DFT results

* tetragonal Ag2Cu2TiS4 [I-42m]: r²SCAN+SOC cell volume per atom 19.8 Å³/atom
* tetragonal LaPdHgGa2 [I-4m2]: HSE06 cell volume per atom 21.1 Å³/atom